Simulation summary

heavily doped GaAs (F-43m) with 3.12% substitution of Ga by Si ([Si] = 6.9×10²⁰ cm⁻³) (periodically repeated neutral dopants, lattice constants fixed at the undoped r2SCAN values, no SOC) was studied in TASK on r2SCAN geometries (remark: the same calculation in HSE06 missed its lab check), where its Burstein–Moss shift of the undoped host at the same electron concentration in the rigid-band approximation equals 0.728 eV, its electron effective mass from the plasma frequency (undoped host, rigid bands, same n) equals 0.209 m₀ and its unscreened plasma energy Ep for an equal density of conduction electrons in the frozen band structure of the undoped crystal equals 2.13 eV.
Antisite Al on the Ru sublattice in B2 ruthenium aluminide (space group Pm-3m) was studied in DFT-r2SCAN (remark: not checked against measurements), where its relaxation volume equals 3.1 Å³, its slope of the defect formation energy versus biaxial strain in the (001) plane (tensile positive) equals -46 meV/% and its dE_f/dε (uniaxial stress ∥ [100], tensile ε > 0) equals -16 meV/%.
An ordered monolayer of the phosphonic acid C8H19O3P (R-PO(OH)2 → RPO3H* + ½ H2, R = octyl) on clean Au(111) (surface density 3.92 molecules per nm², 2 in each cell) was studied in rev-vdW-DF2 (remark: this kind of calculation missed its lab check; such tilts were far too large; without the herringbone reconstruction), where its average angle between the molecular tails and the surface normal equals 45 °.
Within DFT-r2SCAN, N at an interstitial site in monoclinic hafnium oxide (space group P21/c) (spin magnetic moments of 1 and 0 μB in charge states 0 and -1, respectively) (remark: such values missed their lab check) is found to have a PL FWHM (0 K, electron capture, initial charge 0) of 0.52 eV.